adsorbate-free Cu(111), Sb atom (in H2Sb; bonded to 2 H, and to 3 Cu of the surface) of reacted SbH3 (split into H2Sb (on Cu) and H (on Cu)), coverage 1.14 per nm² by r2SCAN on r2SCAN+rVV10 geometries (remark: other products may be lower) → Bader charge of Sb (ground state) 0.54 e, Bader charge of Sb (with the core hole, counting its charge) 0.34 e, adsorbate's gain of Bader electrons with the core hole (which overstates the charge transfer) 0.98